DFT results

Within r2SCAN, an In atom (bonded to 6 O; to 5 O without the defect; 3.46 Å from the defect) at interstitial H (charge -1; as H on metal; nearest metals Zn at 1.6 Å, Zn at 2.4 Å, In at 2.7 Å, In at 3.3 Å and In at 3.4 Å) in amorphous ternary oxide containing indium and zinc in a mole ratio of 2 to 1 (remark: not checked against measurements; a learned potential made the glass; usually not the lowest form at this charge; without the cell's charged background, about 0.2 eV higher per unit of positive charge; with the core hole its sign may differ) is found to have an In 1s XPS binding energy shift (initial-state approximation) referenced to the mean of all In sites in the defect-free film of -0.18 eV and an initial-state In 1s core-level binding energy shift relative to the same atom in the defect-free structure of -0.24 eV.